First-principles data

Calculations on a surface O atom (bonded to Si, and to Hf of the adsorbate; 0.4 Å below the adsorbate-free surface's top heavy atom) beside the adsorbed product of the step O-Hf(NEtMe)3* + HCOOH → O-Hf(NEtMe)2(O2CH)* + HNEtMe (earlier: Hf(NEtMe)4 binds at O-H and loses NEtMe as HNEtMe) on SiO2(101) (α-cristobalite, single SiOH: 4.9 nm⁻²) (coverage 0.61 per nm²) with r2SCAN ΔSCF on r2SCAN+rVV10 geometries (remark: its lab check passed, but had no case like this; the product may have lower forms) yield an E_B(O 1s) (adsorbate-free surface E_vac = 0, calibrated to one experimental line) of 536.78 eV, an O 1s chemical shift referenced to the substrate's own O 1s line of -1.19 eV, an initial-state component of the O 1s binding energy shift with respect to the substrate line of -0.50 eV and a relaxation contribution to the O 1s chemical shift with respect to the substrate peak of -0.69 eV. With r2SCAN ΔSCF on r2SCAN+rVV10 geometries, we obtain for a surface O atom (bonded to 2 Hf, and to Nb of the adsorbate; 0.6 Å below the adsorbate-free surface's top heavy atom) beside intact adsorbed NbCl5 on hydroxylated monoclinic HfO2(-111), with 2.3 terminal OH and 2.3 bridging OH per nm² (coverage 0.76 per nm²) (remark: its lab check passed, but had no case like this; a bond of the surface opens) an E_B(O 1s) (adsorbate-free surface E_vac = 0, calibrated to one experimental line) of 535.97 eV, an O 1s chemical shift referenced to the substrate's own O 1s line of 0.76 eV, an initial-state component of the O 1s binding energy shift with respect to the substrate line of 1.00 eV and a relaxation contribution to the O 1s chemical shift with respect to the substrate peak of -0.24 eV. Calculations on a surface O atom (bonded to H and 2 Al, and to Al of the adsorbate; donating an H bond to O; 0.1 Å above the adsorbate-free surface's top heavy atom) beside the adsorbed product of the step O-AlEt2* + H2O2 → O-AlEt(OEt)* + H2O (earlier: AlEt3 monomer binds at O-H and loses Et as C2H6) on hydroxylated (0001) surface of α-Al2O3 with a bridging OH density of 15.3 nm⁻² (coverage 0.73 per nm²) with HSE06 ΔSCF on r2SCAN+rVV10 geometries (remark: its lab check passed, but had no case like this; the product may have lower forms) yield an E_B(O 1s) (adsorbate-free surface E_vac = 0, calibrated to one experimental line) of 536.11 eV and an O 1s chemical shift referenced to the substrate's own O 1s line of 1.95 eV.